bare Ru(0001), tricarbonyl(1,3-cyclohexadiene)ruthenium adsorbed on a full inhibitor layer of acetylacetone (enol) (bound by Hacac → C5H7O2* + ½ H2; 2.5 per nm²), less one molecule per cell,, 1.57 nm² cell / rev-vdW-DF2//r²SCAN+rVV10 (remark: not checked against measurements) / molecular adsorption energy (negative if bound): -2.61 eV